Compound; System; Functional; Remark; Result
perovskite BaTiO3 with 2 Y substituting for Ti and 1 O vacancy per 8 formula units; stress-free P1 cell, most stable ordering found, pseudocubic frame with a ≤ b ≤ c; r²SCAN+rVV10; not checked against measurements; "unit cell parameter a 4.100 angstrom; cell parameter along the b axis 4.102 angstrom; c 4.125 angstrom; volume per f.u. 69.37 Å³; mean octahedron–anion–octahedron bond angle 170.0 deg; max. cell-angle deviation from 90° 0.2 deg"
a (001) superlattice of rock-salt MgO and BeO; 7 and 1 cation planes in turn, stress-free, space group Pmc21, pseudocubic axes a ≤ b; LDA; "not checked against measurements; functionals give different space groups"; "unit cell parameter a 4.176 angstrom; cell parameter along the b axis 4.180 angstrom; c 4.043 angstrom; volume per f.u. 17.64 Å³"
wurtzite-structure Al0.75Sc0.25N with 6.25% cation-site occupancy by zirconium and 2.08% charge-compensating metal-site vacancies; (0001)-oriented film at +1% biaxial strain, single Al32Sc12Zr3N48 special quasirandom structure; PBEsol; not checked against measurements; "a lattice parameter 3.317 angstrom; lattice parameter c 4.841 angstrom"
layered hexagonal (held flat) ZnO with Mg on 50% of the cation sites; clamped to the wurtzite phase's (0001) plane at +2% biaxial strain, one quasi-random Zn24Mg24O48 cell; PBEsol; not checked against measurements; "a lattice parameter 3.320 angstrom; lattice parameter c 4.513 angstrom"